Simulation summary

With rev-vdW-DF2 with spin-orbit coupling, we obtain for the AbA BcB AbA CaC AbA polytype of 5-layer MoSe$_{2}$ (sites lettered from the bottom, anions in capitals) (remark: not checked against measurements) a mean electrostatic potential at layer 2's atoms minus layer 1's (from the bottom) of -40.9 mV, a mean electrostatic potential at layer 3's atoms minus layer 2's (from the bottom) of 52.1 mV, a mean electrostatic potential at layer 4's atoms minus layer 3's (from the bottom) of 52.7 mV and a mean electrostatic potential at layer 5's atoms minus layer 4's (from the bottom) of -61.2 mV.
With LDA, we obtain for a WSe$_{2}$ stack of 6 layers with layer stacking AbA BcB CaC AbA BcB AbA, sites lettered from the bottom (sites lettered from the bottom, anions in capitals) (remark: not checked against measurements) a mean electrostatic potential at layer 2's atoms minus layer 1's (from the bottom) of -52.5 mV, a mean electrostatic potential at layer 3's atoms minus layer 2's (from the bottom) of -65.9 mV, a mean electrostatic potential at layer 4's atoms minus layer 3's (from the bottom) of -65.4 mV, a mean electrostatic potential at layer 5's atoms minus layer 4's (from the bottom) of -62.6 mV and a mean electrostatic potential at layer 6's atoms minus layer 5's (from the bottom) of 49.7 mV.
With optB86b-vdW, we obtain for a 3-layer stack of α-In2Se3-type In2S3 (fourfold side down) in AbBcA BcCaB CaAbC stacking (sites lettered from the bottom, anions in capitals) (remark: not checked against measurements; rough, as the gap is nearly or fully closed) a mean electrostatic potential at layer 2's atoms minus layer 1's (from the bottom) of -761.5 mV and a mean electrostatic potential at layer 3's atoms minus layer 2's (from the bottom) of -738.4 mV.